DFT results

With HSE06 ΔSCF on r2SCAN+rVV10 geometries, we obtain for a surface Zn atom (bonded to 3 O, and to O of the adsorbate; 1.2 Å below the adsorbate-free surface's top heavy atom) beside the adsorbed product of the step O-Sn(OMe)3* + H2O → O-Sn(OH)(OMe)2* + MeOH (earlier: Sn(OMe)4 monomer binds at O-H and loses OMe as MeOH) on hydroxylated wurtzite ZnO(0001), with 5.6 bridging OH per nm² (coverage 0.92 per nm²) (remark: its lab check passed, but had no case like this; the slab has an unscreened polarization field; the slab's own field lowers the top's lines by roughly 0.2 eV against the substrate's; the product may have lower forms) a binding energy offset of the zinc 2p3/2 photoemission peak from the substrate's own peak of 0.38 eV.